K3Au3P2 in R-3m, temperature: 600, carriers: holes, doping: 19 | AMSET in r²SCAN with spin-orbit coupling | AMSET thermopower at 600 K for 10¹⁹ cm⁻³ hole doping: 383 uV/K
Cs3Ag3Sb2 in R-3m, #166, temperature: 600, carriers: holes, doping: 19 | AMSET in r²SCAN with spin-orbit coupling | AMSET thermopower at 600 K for 10¹⁹ cm⁻³ hole doping: 505 uV/K